First-principles data

compound	space group	system	functional	remark	mean high-frequency relative permittivity	long-wavelength index of refraction (isotropic average)
NaRb2Ag3BiSb	R3m	-	GGA-PBEsol	doubtful	9.436	3.072
Ag2 Mg1 S2 Se2 Si1	#5	-	GGA-PBEsol	doubtful	6.815	2.611
ScTaO4	Cmmm	+2% uniaxial strain along [010]	GGA-PBEsol	-	5.307	2.304
O6 Pb1 Sr2 Zr1	#51	-	GGA-PBEsol	-	5.147	2.269